First-principles data

- HfZrO4 (hafnium zirconium oxide) (Pc, monoclinic), La at the Zr position adjacent to the O vacancy (LaZr–VO), polar orthorhombic phase, Hf and Zr in alternate (001) planes, charge -3, on the O site with 2 Zr at 2.04 to 2.16 Å and 1 Hf at 2.13 Å, atom: Hf with 6 O at 2.05 to 2.51 Å, 2.0 Å from the defect: r²SCAN (remark: the vacancy's electrons may be shared out unevenly) Bader charge of Hf (ground state) 1.83 e, change in the Bader charge of Hf (from the perfect crystal) -0.83 e
- perovskite SrTiO3 with 1 Bi for Sr and 1 Sc for Ti in 8 formula units, one quasi-random cell, stress-free, space group R3, pseudocubic axes a ≤ b ≤ c: LDA (remark: the same calculation in r2SCAN+rVV10 missed its lab check; the cell is polar, so this may be a frozen ferroelectric's response; omits the quantum motion that keeps real SrTiO3 non-polar) soft-mode frequency along a 55 cm-1, soft-mode frequency along b 55 cm-1, soft-mode frequency along c 55 cm-1, soft-mode share of the ionic permittivity along a 0.13, soft-mode share of the ionic permittivity along b 0.13, soft-mode share of the ionic permittivity along c 0.13
- Ti at the position of one Al atom in amorphous Al2O3 between Ru(0001) electrodes, d = 2.3 Å from the electrode's outermost plane, interface 1, 3 O + 2 Ru coordination, 10.5×10¹³ cm^-2: r²SCAN (remark: one site in one model; not checked against measurements) formation energy at the electrode's Fermi level (against hcp Ti and fcc Al) 0.12 eV
- (1-102) surface of α-Al2O3 with 6.6 HBr per nm² adsorbed on the clean surface, removal of one surface atom as H2O(g), lateral cell area of 1.22 nm²: rev-vdW-DF2//r2SCAN+rVV10 (remark: not checked against measurements; a rebuilt layer, which a real surface needn't reach; an upper bound) removal energy (at the easiest site found, with any ligands taken from the surface) 2.40 eV
- AlP (F-43m), in tension along [100], other stresses relaxed: r²SCAN (remark: past the first instability in r2SCAN) lowest phonon frequency (over a small supercell's wavevectors without the translations, negative if imaginary, at 32.5% tensile strain) -2.75 THz
- an O vacancy near the interface of amorphous HfO2 on amorphous SiO2 (model 2), 0.3 Å into the amorphous HfO2 from interface 1: TASK (remark: one site in one model; a metastable level in HSE06; the same calculation in HSE06 missed its lab check) transition level above valence band of amorphous HfO2 (+1/0) 2.32 eV
- amorphous phase of In-Ga-Zn-O with 1:3:2 cation stoichiometry, O atom (bonded to 1 In, 1 Ga and 1 Zn; 3.98 Å from the defect) at interstitial H (charge -1; as H on metal; nearest metals Zn at 1.6 Å, Ga at 1.9 Å, Ga at 2.7 Å, Zn at 2.7 Å and Zn at 3.6 Å): r²SCAN (remark: not checked against measurements; a learned potential made the glass; usually not the lowest form at this charge; without the cell's charged background, about 0.2 eV higher per unit of positive charge; with the core hole its sign may differ) initial-state O 1s binding-energy shift (relative to its element's mean in the defect-free film) -0.27 eV, initial-state O 1s binding-energy shift (relative to the same atom without the defect) -0.12 eV
- SiH2(CH3)2 on W(110): optB88-vdW//rev-vdW-DF2 (remark: the same calculation in rev-vdW-DF2 missed its lab check on binding energies) harmonic free energy of adsorption at 10 Pa (200 °C) -0.92 eV, harmonic free energy of adsorption at 10 Pa (300 °C) -0.66 eV, harmonic free energy of adsorption at 10 Pa (400 °C) -0.40 eV